DFT results

| compound | symmetry | method | bulk modulus B_0 [GPa] |
|---|---|---|---|
| GeSi4C5 | P3m1 | DFT-PBE | 205 |